DFT results

sapphire (Al2O3), point defect Cu_i, charge +2, spin 1/2, about Ci symmetry, nucleus: Al with 6 O at 1.81 to 1.99 Å and 1 Cu at 2.25 Å, 2.25 Å from the atom with the most spin, mean of 2 alike
functional: DD-PBE0 on HSE06 geometries
remark: the isotropic part lacks core polarization
isotropic ²⁷Al HFCC: -5.68 MHz
²⁷Al anisotropic hyperfine constant b (A∥ = a + 2b): 0.97 MHz

AlN, V_Al–H_i center, charge 0, spin 1, about Cs symmetry, nucleus: Al with 4 N at 1.87 to 1.89 Å, 1.87 Å from the atom with the most spin, mean of 2 alike, the higher in isotropic coupling's size of 2 such
functional: PBEsol on HSE06 geometries
remark: the isotropic part lacks core polarization
isotropic ²⁷Al HFCC: -11.3 MHz
²⁷Al anisotropic hyperfine constant b (A∥ = a + 2b): 0.56 MHz